ωB97M-V/C-PCM//B3LYP-D4 run on the aqueous cleavage of the Si-O bond of Si(OSiH3)F2-OSiH3 (a cluster model of SiO2) by two HF, 3 further explicit waters, etchant at 1 mol/L, its parts already together, an alternative to the lowest path found, associative path (remark: this method missed its lab check) finished: Gibbs energy barrier at 25 °C (largest rise from the reactants or any minimum reached first) = 61.0 kJ/mol
r2SCAN-D4/SMD//B3LYP-D4 run on Ge–Ge oxidation in GeF3–GeH3 (Ge cluster model) by CH3CO3H(aq), 3 additional explicit water molecules, 1 M etchant, stepwise oxidation (remark: this method missed its lab check; B3LYP-D4 and ωB97M-V disagree, so the saddle may be misplaced; ωB97M-V's barriers for Ge and SiGe are far above those from measured etch rates) finished: Gibbs energy barrier at 25 °C (largest rise from the reactants or any minimum reached first) = 43.6 kJ/mol, log10 of the Eyring rate per bond in s⁻¹ (25 °C, 1 mol/L of etchant) = 5.2
transition-state theory on rev-vdW-DF2//r2SCAN+rVV10 run on bare Cu(111) surface, reaction HfCl4 → HfCl3* + Cl* at a full inhibitor layer of butylamine (bound by BuNH2 → C4H10N* + ½ H2; 6.1 per nm²), 1.48 nm² periodic slab, gas held at 10 Pa (remark: not checked against measurements; a product has no bond to the surface, and might desorb; an inhibitor lifts off the surface, over an unknown barrier; from a constrained structure, not a true saddle; includes a rearrangement of the surface; the inhibitors move aside, over an unknown barrier; with estimated vibrations) finished: log10 of the reverse rate constant in s⁻¹ (250 °C) = -0.1
RPBE on r2SCAN geometries run on Si(100)-(2×1), with one Cl on each dimer atom, one impact of a neutral 15 eV Ar atom, incident along the normal, aimed at a point 0.1 Å from the highest atom, which is Cl, on a line that passes 0.10 Å from Cl 1.9 Å above the top and 0.67 Å from Si at the top, slab at 0 K, at the moment of the greatest force on the projectile (remark: not checked against measurements; one trajectory, not a mean) finished: potential energy (relative to the slab at rest and the projectile far away) = 8.54 eV
optB88-vdW//r2SCAN+rVV10 run on a-Si3N4 surface bearing 4.3 NH2 groups and 4.3 NH groups per nm², reaction [C5H7O2]* + RuCpEt(CO)2 → [C5H7O2]Ru(C5H5)Et(CO)* + CO (RuCpEt(CO)2 = dicarbonyl(cyclopentadienyl)(ethyl)ruthenium) at a full inhibitor layer of acetylacetone (enol) (bound by Hacac + NH2* → C5H7O2* + NH3; 3.4 per nm²), less one molecule per cell,, in-plane cell area 1.16 nm² (remark: not checked against measurements; an unconfirmed saddle; its edge-sharing tetrahedra may be unusually reactive; one patch of a glass that a learned potential made; the slab has a lower form) finished: transition-state energy (relative to the separated reactants) = 1.33 eV, activation barrier (from the adsorbed state) = 2.48 eV
r²SCAN run on C11b WSi2 with Ti substituted on Si sites at the (112)[1-10] symmetric tilt grain boundary, Si-site substitution in the boundary plane, coverage one solute per 0.82 nm² (remark: not checked against measurements; the solute relaxes over 1 Å off that site) finished: segregation energy from a substitutional site in bulk WSi2 (negative if bound) = -1.44 eV
harmonic transition-state theory on rev-vdW-DF2 run on the reaction SiBrCl2* → SiBrCl* + Cl* on Si-terminated hexagonal MoSi2(10-11) (remark: this method missed its lab check on barriers; the surface itself rearranges) finished: log10 of the forward rate constant in s⁻¹ (200 °C) = 9.7, log10 of the forward rate constant in s⁻¹ (300 °C) = 10.2, log10 of the forward rate constant in s⁻¹ (400 °C) = 10.6, log10 of the backward rate constant in s⁻¹ (300 °C, per site at unit coverages) = 2.7
LDA run on h-BN-like Al0.67Sc0.33N with 4.17% Y substitution on the cation sublattice, layers constrained to be planar, relaxed lattice parameters and positions (zero stress), one Al30Sc16Y2N48 SQS, no configurational averaging (remark: not checked against measurements) finished: lattice constant a = 3.433 Å, lattice constant c = 4.279 Å
RPBE//rev-vdW-DF2 run on dissociation of adsorbed CH2NC to adsorbed CHNC and H on Sc/Si-terminated ScSi(010) (unit cell with c < a < b) finished: activation barrier from the adsorbed reactant = 1.14 eV
HSE06 ΔSCF on r2SCAN+rVV10 geometries run on bare (0001) surface of α-Al2O3, surface Al atom (bonded to 3 O, and to Se of the adsorbate; 0.6 Å above the adsorbate-free surface's top heavy atom) beside reacted H2Se (split into HSe (on Al) and H (on O)), at a coverage of 0.73/nm² (remark: its lab check passed, but had no case like this; its calibration, in a metal, may not carry over; other products may be lower) finished: core-level Al 2p3/2 binding energy (from the vacuum level of the adsorbate-free surface, calibrated to one measured line) = 78.30 eV
B3LYP-D4/C-PCM run on first intermediate in the aqueous cleavage of the Ge-O bond of GeF3-OSiH3 (a cluster model of SiGe's oxide) by H2O2 (keeping its O-O bond), 3 further explicit waters, etchant at 1 mol/L, associative path; at this point: adduct finished: Ge-O distance (bond to the leaving group) = 1.789 Å
r2SCAN+rVV10 run on MoO2Cl2 adsorbed on fluorinated wurtzite ZnO(10-10), with 11.9 F per nm², coverage 0.75 per nm², intact (remark: partly dissociated, with a bond stretched by over 18%; the surface is metastable, as it has a lower form; at best metastable, as a reacted form is lower in r2SCAN+rVV10; a bond of the surface opens) finished: shortest bond from adsorbate Cl to surface Zn = 2.37 Å, shortest bond from adsorbate O to surface Zn = 2.03 Å, shortest bond from adsorbate Mo to surface F = 2.11 Å, shortest bond from adsorbate Mo to surface O = 1.91 Å, largest change in Mo-Cl bond length on adsorption = 0.601 Å, largest change in Mo-O bond length on adsorption = 0.064 Å
vdW-DF2 run on Ru(EtCp)2 adsorbed on bare Ru(0001), molecular adsorbate, areal density 0.99 nm⁻² (remark: the same calculation in r2SCAN+rVV10 missed its lab check; at best metastable, as a reacted form is lower in r2SCAN+rVV10) finished: adsorption energy (negative if bound) = -0.74 eV
RPBE//rev-vdW-DF2 run on hydrogen adatom on PF3-precovered rhodium (111) (3.0 × 10¹⁴ PF3 per cm²), slab cell with a surface area of 1.01 nm² (remark: the same calculation in rev-vdW-DF2 missed its lab check on clean surfaces) finished: formation energy (against H2(g)) = -0.34 eV, change in adsorption energy from the clean surface (positive if weaker) = 0.03 eV
ωB97M-V//ωB97X-D3(BJ) run on gas-phase dissociative ionization e⁻ + AlMe(NH3) → Al(NH3)⁺ + CH3 + 2 e⁻ (remark: not checked against measurements) finished: thermochemical threshold energy at 0 K = 7.76 eV
RPBE-D3//r2SCAN+rVV10 run on AlCl3 adsorbate on non-crystalline SiO2 with an areal density of 4.1 OH groups per nm², molecular adsorbate, areal density 0.69 nm⁻² (remark: the same calculation in r2SCAN+rVV10 missed its lab check; one small patch, and a learned potential made the glass; the surface is metastable, as it has a lower form) finished: adsorption energy (against half a free Al2Cl6 molecule) = -0.96 eV
r2SCAN with HSE06 band edges run on silicon carbodiimide nitride (Si2CN4) (space group Aea2, orthorhombic), substitutional antimony impurity at the silicon site (SbSi), Δμ_Sb = 0 eV, Δμ_Si = -2.98 eV, relative to the elemental phases (remark: the host itself is unstable; the chemical potentials are unsure; not converged with the cell's size; not checked against measurements) finished: formation energy with Fermi level at valence band top (charge +1) = 0.69 eV, formation energy with Fermi level at valence band top (charge -1) = 4.75 eV, formation energy with Fermi level in mid gap = 1.86 eV
r²SCAN run on N_O in a-In2O3, charge -1, as a nitride ion, with N bonded to In at 2.13 Å, In at 2.24 Å, In at 2.26 Å, In at 2.31 Å (remark: a learned potential made the glass) finished: highest harmonic wavenumber of the defect's atoms, with the host held = 535 cm-1, Bader charge of that N = -1.51 e
r2SCAN+rVV10 run on wurtzite AlN with Be on 8.33% of the cation sites and O on 8.33% of the anion sites, stress-free, one quasi-random Al44Be4N44O4 cell finished: mean Born effective charge of O (perpendicular to c) = -2.16 e, mean Born effective charge of O (along c) = -2.43 e
scalar-relativistic ωB97M-V run on an isolated pair of neutral Li and Ga atoms, lowest electronic state found, relative to the separate atoms (remark: not checked against measurements) finished: interaction energy (0.7 Å apart) = 75.96 eV, interaction energy (0.8 Å apart) = 46.79 eV, interaction energy (0.9 Å apart) = 30.00 eV, interaction energy (1 Å apart) = 19.99 eV, interaction energy (1.1 Å apart) = 13.73 eV, interaction energy (1.2 Å apart) = 9.601 eV
r2SCAN on PBEsol geometries run on RuAl (space group Pm-3m), randomly placed Al atoms on Ru sites, 11.8 per 100 lattice sites, or 24% of the Ru sites finished: rough share of the projected density of states at the Fermi level (on Ru) = 93 %, rough share of the projected density of states at the Fermi level (on Al) = 7 %
DD-PBE0 on HSE06 geometries run on gallium mononitride (GaN), defect pair of a vacancy on the gallium sublattice and a substitutional germanium impurity at the gallium site (VGa–GeGa), charge 0, spin 1, about C1 symmetry, nucleus: Ge with 4 N at 1.79 to 1.91 Å, part of the defect, 5.12 Å from the atom with the most spin (remark: the isotropic part lacks core polarization) finished: isotropic ⁷³Ge hyperfine coupling a = 0.17 MHz, axial ⁷³Ge hyperfine coupling b (A∥ = a + 2b) = -0.02 MHz
r2SCAN+rVV10 run on lone scandium adatom on suspended monolayer graphene with a single C vacancy whose 3 bordering atoms are all nitrogen substitutionals (remark: this method missed its lab check; an electronic state is unsure) finished: binding energy (at its deepest site, against the free atom, positive if bound) = 6.31 eV, energy relative to bulk Sc (at its deepest site) = -2.11 eV, energy relative to an adatom on the pristine sheet (at its deepest site) = -4.75 eV
B3LYP-D4/C-PCM run on first transition state in the aqueous cleavage of the Si-Si bond of Si(OH)-Si across the dimer of a nine-atom cage cut from Si(100) and capped with H (a cluster model of silicon) by OH⁻, 3 further explicit waters, etchant at 1 mol/L, direct path with no adduct; at this point: Si-O forms and Si-Si breaks finished: Si-Si distance (bond to the leaving group) = 2.418 Å, magnitude of the imaginary frequency = 66 cm-1, Si-O distance (forming bond) = 2.699 Å, angle between the forming bond and the bond to the leaving group = 178 degrees